TaNbFe (Fmmm) was studied in DFT-LDA (remark: doubtful: it includes the strain energy of another functional's geometry), where its ΔH_f equals -0.13 eV/atom.
C₇H₅P (Pc) was studied in HSE06+D3, where its average volume per atom equals 12.5 A^3/atom.
Within HSE06 hybrid DFT, KIrS2 (P63/mmc) is found to have a computed band-gap energy of 2.26 eV.
Within DFT (PBEsol), Li2V2Se3S (P3m1) is found to have a bulk modulus B_0 of 76 GPa.
AuGe4 (Ccce) was studied in r2SCAN meta-GGA, where its ΔH_f equals 0.28 eV/atom.
In₃Sb₂As (I4/mmm) was studied in AM05, where its near-Fermi-level density of states (DOS, window half-width ≈ 0.2 eV) equals 0.554 states/eV per atom.
Within SevenNet-0 (machine-learned potential), NbW2Mo8 (C2/m) (-2.4% biaxial strain in the (010) plane) is found to have an E_strain of 12.32 meV per atom and a direction-averaged in-plane stress σ_ip (positive for tension) of -4.949 GPa.
Ti₂GaC MAX phase (P6₃/mmc) was studied in MS2, where its near-Fermi-level density of states (DOS, window half-width ≈ 0.2 eV) equals 0.329 states/eV per atom.
BiAlCl₆ (R3̄) was studied in HSE06 hybrid DFT, where its computed band-gap energy equals 4.24 eV.
FeNiHf2O6 (R3) was studied in SevenNet-0 (machine-learned potential), where its arithmetic mean of the Voigt and Reuss shear moduli equals 28.70 GPa, its Hill-averaged Young's modulus equals 79.97 GPa, its elastic constant C11 equals 206.9 GPa, its elastic constant C12 equals 125.3 GPa, its elastic constant C13 equals 83.83 GPa and its elastic constant C33 equals 153.2 GPa.
Cu₄Ni₂SiGeO₁₀ (Cm) (uniaxial strain ∥ [001]: +2.25%, transverse dimensions constant) was studied in DFT (PBEsol), where its spin polarisation near the Fermi level equals -9.19 % and its largest local spin magnetic moment μ_spin equals 1.538 μB.
Within r2SCAN meta-GGA, SnGe₂SiO₈ (Cmmm) (uniaxial strain ∥ [010]: +1.6%, transverse dimensions constant) is found to have a computed direct band gap of 2.486 eV.